DFT results

ZrGe2Si3N8 (Pm) by LDA (remark: doubtful: it includes the strain energy of another functional's geometry) -> mixing energy relative to Ge3Si3N8 and Zr3Si3N8 in the Pm structure 46.82 meV per atom